Computed values

Q: What does HISS give for a substitutional fluorine impurity (F_O) in amorphous InGaZnO4 prepared by melt quenching at 270 K/ps (at an O site originally bonded to Ga at 1.80 Å, In at 2.16 Å, In at 2.17 Å) (remark: a learned potential made the glass; not checked against measurements; one site in one model)?
A: The transition level below conduction band (+1/-1) is 0.00 eV.